monoclinic La2ZnIrO6 [P21/c] by r2SCAN (remark: the crystal is unstable) -> energy to give off O2 2.64 eV per molecule
CaVSiO5 [P21/c] by r2SCAN+U -> energy to give off O2 4.45 eV per molecule, mass that the first step gives off as O2 3.6 %
Pb5HfTi4O15 [Cm] by r2SCAN+U (remark: the crystal is unstable) -> energy to give off O2 4.91 eV per molecule
monoclinic SrLa7Cu4Sn4O24 [Pm] by r2SCAN (remark: the crystal is unstable) -> energy to give off O2 -1.97 eV per molecule
Al2IrO6 [P42/mnm] by r2SCAN (remark: the crystal is unstable) -> energy to give off O2 -1.44 eV per molecule
rhombohedral Ba3Ru2O9 [R-3m] by r2SCAN (remark: the crystal is unstable) -> energy to give off O2 0.44 eV per molecule
Ba2Ti11O24 [P1], species: O2 by r2SCAN -> energy to give off O2 7.70 eV per molecule, mass that the first step gives off as O2 2.5 %
orthorhombic FeUO4 [Pca21] by r2SCAN+U (remark: the crystal is unstable) -> energy to give off O2 1.58 eV per molecule
MgIrO4 [P21/c] by r2SCAN (remark: the crystal is unstable) -> energy to give off O2 -1.21 eV per molecule
cubic perovskite BaSnO3 by HSE06 -> energy to give off O2 5.66 eV per molecule, mass that the first step gives off as O2 2.6 %
BaHgO2 [R-3m] by r2SCAN -> energy to give off O2 3.18 eV per molecule, mass that the first step gives off as O2 4.3 %